Simulation summary

## bare TiN(100) versus amorphous Si3N4 with 4.3 NH2 and 4.3 NH per nm², initial uptake of bis(ethylcyclopentadienyl)ruthenium after the inhibitor 3-hexyne (100 Pa; a full layer wherever it stays), precursor at 10 Pa
transition-state theory on rev-vdW-DF2//r2SCAN+rVV10 (no better than guessing on published processes) results
remark: this method missed its lab check on sticking probabilities; first steps on ideal surfaces, not a film's selectivity; one patch of a glass that a learned potential made; the limits are for a further step that takes 1 s or no time; the slab has a lower form; this approach missed its lab check on selectivity; uptake on Si3N4 is rough; uptake on TiN(100) may be too low
lower limit of lg(r_TiN(100)/r_Si3N4) at 150 °C: 14.8
lower limit of lg(r_TiN(100)/r_Si3N4) at 250 °C: 12.1
upper bound on log10(r_TiN(100)/r_Si3N4) at 150 °C: 18.7
upper bound on log10(r_TiN(100)/r_Si3N4) at 250 °C: 15.2